Simulation summary

## bare W(110), surface W atom (bonded to 10 W, and to O of the adsorbate; 0.3 Å above the adsorbate-free surface's top heavy atom) beside reacted Si(OEt)4 (split into C6H15O3Si (on W) and C2H5O (on W)), coverage 0.88 per nm²
RPBE ΔSCF on r2SCAN+rVV10 geometries results
remark: its lab check passed, but had no case like this; other products may be lower
W 4f7/2 core-electron binding energy (CEBE) from E_F on a scale anchored to one measured line: 31.83 eV
W 4f7/2 BE shift from the substrate signal: 0.44 eV